NaLiNb2O6 (R3) / DFT (LDA) / formation energy: -3.00 eV per atom